First-principles data

According to HSE12s, As3PTe6 (Pm, No. 6) has a computed lowest direct band-gap energy E_dir of 0.316 eV.